compound  symmetry  method  remark  ΔH_mix relative to Ga4Al2PAs5 (R3) and Ga4Al2PSb5 (R3) [meV/atom]
Ga4Al2PSb3As2  P1, no. 1  HSE12s  doubtful: it includes the strain energy of another functional's geometry  21.01